DFT results

| Formula | Space group | System | Method | Remark | Zero-phonon line for electron capture in charge state 0 [eV] | Relaxation energy for electron capture in charge state 0 [eV] | Average vibrational quantum for electron capture by a centre of charge 0 [meV] | Huang–Rhys factor S (lower bound, electron capture, q = 0) | Classical electron capture barrier for charge state 0 [eV] |
|---|---|---|---|---|---|---|---|---|---|
| Ga2TeS4 | No. 87 | substitutional chlorine on the sulfur site | r²SCAN+rVV10 with HSE06 band edges | further charges may be stable | 1.34 | 1.34 | 12 | 113.4 | 0.00 |